{"formula": "ZrRuGe2Si2", "sg": "#5", "xc": "MACE-MPA-0 (machine-learned potential)", "minimum optical phonon frequency ω_min at the Γ point (imaginary modes negative) [cm⁻¹]": -25.18}
{"formula": "molybdenum iron boride (MoFeB2)", "sg": "#26", "xc": "MACE-MPA-0 (machine-learned potential)", "minimum optical phonon frequency ω_min at the Γ point (imaginary modes negative) [cm⁻¹]": 111.1}
{"formula": "GaInAsN", "sg": "#160", "xc": "PET-OMAD-S (machine-learned potential)", "minimum optical phonon frequency ω_min at the Γ point (imaginary modes negative) [cm⁻¹]": 58.13}
{"formula": "ruthenium molybdenum nitride (RuMoN2)", "sg": "#166", "xc": "PET-MAD-S 1.6 (machine-learned potential)", "minimum optical phonon frequency ω_min at the Γ point (imaginary modes negative) [cm⁻¹]": -245.1}
{"formula": "MoSTe", "case": "two-dimensional crystal, -2% biaxial strain in its plane", "xc": "PET-OMat-S (machine-learned potential)", "minimum optical phonon frequency ω_min at the Γ point (imaginary modes negative) [cm⁻¹]": 157.4}
{"formula": "Bi4O3Te3", "case": "two-dimensional crystal", "xc": "PBE", "minimum optical phonon frequency ω_min at the Γ point (imaginary modes negative) [cm⁻¹]": -109.3}
{"formula": "silver lead arsenide (AgPbAs)", "sg": "#131", "xc": "PBEsol", "minimum optical phonon frequency ω_min at the Γ point (imaginary modes negative) [cm⁻¹]": -65.15}
{"formula": "intermetallic NiAl2", "sg": "#71", "case": "-1.6% biaxial strain in the (001) plane", "xc": "PBE", "minimum optical phonon frequency ω_min at the Γ point (imaginary modes negative) [cm⁻¹]": 197.7}